First-principles data

1. Sr2In2O5(100) slab (No. 12), 14.4 Å film: PBEsol electron affinity 2.71 eV
2. Rb2KCoH6(110) slab (No. 225), 8.8 Å film: HISS electron affinity 1.52 eV